According to DFT-r2SCAN, a regular Si-Si bond with added NH near the interface of nitrided SiO2 on Si(001) (1.2 Å into the Si from interface 1) (remark: one site in one model; one charge is only metastable; a lower structure may be missing; the same calculation in HSE06 missed its lab check) has a transition level above valence band of Si (0/-1) of 3.22 eV and a transition level above valence band of Si (0/-2) of 1.98 eV.